Simulation summary

At the DFT-PBEsol level, a film, in (10-10) orientation, of ScZr2Zn6 intermetallic (about 13 Å thick ({11-20} on the underlying hexagonal axes), with In for the outermost Zn) shows a density of states within about 0.2 eV of the Fermi level of 0.819 states/eV per atom.
According to rev-vdW-DF2, a freestanding sheet of CrS8Sb3 (R-3m) (1 layer) (remark: doubtful: it includes the strain energy of another functional's geometry) has a formation energy of -0.32 eV/atom.
At the DFT-PBEsol level, the (1 1 0) surface plane of W3Cr2 intermetallic (P4/mmm) (4.3 Å film) shows a density of states within about 0.2 eV of the Fermi level of 1.081 states/eV per atom.
According to DFT-PBEsol, Ta4WMo5 intermetallic (P4/mmm) has a bulk modulus of 258 GPa.